HSE06 predicts that N on O's site next to Sc on Hf's site in monoclinic HfO2 (P21/c) (charge +1, spin 1/2, on the O site with 3 Hf at a mean 2.08 Å, about C1 symmetry, nucleus: O with 3 Hf at 2.05 to 2.11 Å, 2.72 Å from the atom with the most spin) has a net p spin on the atom (in its PAW sphere) of 0.023 electrons. r2SCAN gives Ge on Si's site next to N on O's site in alpha-quartz SiO2 (P3221) (in its lowest form at each charge) (remark: the supercell may bias an open shell's anisotropy; not checked against measurements) a slope of the formation energy with tensile biaxial strain in the (001) plane (charge +1, Fermi level at the valence band top) of -6 meV/%, a slope of the formation energy with tensile strain under uniaxial stress along [100] (charge +1, Fermi level at the valence band top, minimum over orientations) of -19 meV/% and a slope of the formation energy with tensile strain under uniaxial stress along [100] (charge +1, Fermi level at the valence band top, maximum over orientations) of 7 meV/%.